DFT results

trigonal Ga4N2PAs (P3m1), +0.75% strain applied along the [0001] axis
functional: MACE-MPA-0 (machine-learned potential)
energy relative to the unstrained cell: 0.371 meV/atom
uniaxial stress, positive in tension: 0.949 GPa

Hf2Te3S3, 2D sheet, +1% in-plane biaxial strain
functional: DFT (LDA)
density of states within about 0.2 eV of the Fermi level: 0.219 states/eV per atom

rhombohedral In2SeS (R3m)
functional: PET-OMat-S+D3(BJ) (machine-learned potential)
lowest optical phonon at the zone centre (negative if imaginary): 19.97 cm⁻¹

orthorhombic BaZrS3 (barium zirconium sulfide) (Pnma), at the lattice parameters of BaZrSe3
functional: DFT (r2SCAN)
elastic Debye temperature: 251.2 K